DFT results

[GGA-PBEsol] GaAl4InN6 [Cm, #8]: ε(0) = 10
[GGA-PBEsol] Al2CuCo3 [P4mm, #99]: E_form = -0.2 eV per atom
[optB88-vdW] Bi2CdSr2 [Cmc21, #36]: E_form = -0.8 eV per atom
[r²SCAN] LaBaN4 [C2, #5]: density of states N(E) averaged over approximately E_F ± 0.2 eV = 0.537 states/eV per atom, direction-averaged ω_p = 4.612 eV, bulk resistivity × MFP, directional mean = 11.97 10⁻¹⁶ Ω m²
[GW (G0W0@PBE)] Ba2BiSbO6 [R-3]: computed band gap E_g = 2.8 eV
[r²SCAN] Be4NaAs3 [R-3m, #166]: E_form = -0.3 eV per atom
[GAM] MgBa2SeO6 [Fm-3m, #225]: m_e* = 0.27 m_e
[r²SCAN] KAg2 [Imma], on the lattice of KIn2 (remark: without LO-TO splitting): top zone-centre optical mode = 108 cm^-1
[HSE] Hg2CdZnTe4 [I-4]: computed band gap E_g = 0.8 eV
[SevenNet-0 (machine-learned potential)] ZrLiCsF6 [P312, #149] (remark: without LO-TO splitting): top zone-centre optical mode = 549 cm^-1
[RPA@r2SCAN] MgZrIrGa [F-43m]: E_form = -0.6 eV per atom
[GGA-PBEsol] CuSbSe [Pmn21]: bulk modulus = 80 GPa
[HSE] Mn2SiSe4 [Cmmm, #65]: min. optical phonon freq. at Γ (imag. as negative) = 80.33 cm^-1
[SevenNet-l3i5 (machine-learned potential)] CsVS2 [C2/c]: E_form = -1.1 eV per atom
[r²SCAN] Sn2Hf [Cmcm, #63], under biaxial strain of -2.25% in the (001) plane: maximum first-shell bond length around tin = 3.551 Å, lattice strain perpendicular to the (001) planes = 2.209 %
[PET-OMAD-S (machine-learned potential)] TaScP2 [R-3m, #166]: bulk modulus = 140 GPa